Computed values

At the DFT (PBE) level, the (10-10) surface of TiNbC2 (R-3m) (5.4 Å film) shows a DOS within ~0.2 eV of EF of 0.635 states/eV per atom.

At the DFT (PBEsol) level, CoNi2(0001) surface (P-3m1, #164) (slab thickness = 18.0 Å) shows a DOS within ~0.2 eV of EF of 1.250 states/eV per atom, a spin polarization ratio near the Fermi energy of -74.51 % and a maximum site-projected spin moment of 1.711 Bohr magnetons.

At the r2SCAN meta-GGA level, LiMnAs(100) surface (P4/nmm, #129) (slab thickness = 9.6 Å) (remark: not the ground state) shows a DOS within ~0.2 eV of EF of 0.550 states/eV per atom, a spin polarization ratio near the Fermi energy of -5.05 % and a maximum site-projected spin moment of 3.389 Bohr magnetons.

At the r2SCAN meta-GGA level, AgPd2AuSn2(10-10) surface (P-3m1, #164) (slab thickness = 16.1 Å) (remark: doubtful: the cells may differ in a second way, such as a distortion that only some of them made, so their differences needn't come from the stated change) shows a DOS within ~0.2 eV of EF of 0.325 states/eV per atom.

According to vdW-DF, a (010)-oriented film of WMo2 (~9 Å slab cut parallel to {110} of the cubic parent structure, with Ta occupying the outermost Mo sites) has a DOS within ~0.2 eV of EF of 0.721 states/eV per atom.

According to DFT (PBE), a (101)-oriented film of Ba122 (about 8 Å thick, with phosphorus in place of the outermost arsenic) (remark: doubtful: the cells may be in different spin or electronic states, so their differences needn't come from the stated change) has a DOS within ~0.2 eV of EF of 0.618 states/eV per atom, a spin polarization ratio near the Fermi energy of 5.97 % and a maximum site-projected spin moment of 2.240 Bohr magnetons.

According to DFT (PBE), the (100) surface of WPt3 (I4/mmm) (5.9 Å film) has a DOS within ~0.2 eV of EF of 0.973 states/eV per atom.

At the DFT (PBEsol) level, a (100) film of Co4Pd3 (about 10 Å thick ({211} on the underlying cubic axes)) shows a DOS within ~0.2 eV of EF of 1.074 states/eV per atom, a spin polarization ratio near the Fermi energy of -70.84 % and a maximum site-projected spin moment of 1.926 Bohr magnetons.

At the DFT (PBEsol) level, rock-salt ZrC (Fm-3m) shows a DOS within ~0.2 eV of EF of 0.153 states/eV per atom and an avg. Fermi velocity vF of 5.634 10⁵ m/s.

According to r2SCAN meta-GGA, ruthenium dioxide (P4_2/mnm, #136) has a DOS within ~0.2 eV of EF of 0.486 states/eV per atom.

At the DFT-LDA level, W6C5(110) surface (C2/m, #12) (slab thickness = 13.1 Å) shows a DOS within ~0.2 eV of EF of 0.407 states/eV per atom.

At the DFT (PBEsol) level, ordered W0.5Mo0.5Si2(010) surface (P2_1/m, #11) (slab thickness = 4.5 Å) shows a DOS within ~0.2 eV of EF of 0.653 states/eV per atom.